{"formula": "W adatom (single) on W(110), top layer W_3Si in composition", "xc": "r2SCAN+rVV10", "remark": "the added element's arrangement is assumed", "shortest adatom–W bond length at the saddle point of the hop with the lowest activation energy [Å]": 2.38, "z_TS − z_top(clean) for the lowest-barrier hop [Å]": 1.84, "Bader charge at the saddle point of the lowest-barrier hop [e]": -0.08, "magnitude of the Hirshfeld atomic spin population N↑ − N↓ of the adatom at the easiest hop's saddle point [μ_B]": 0.48}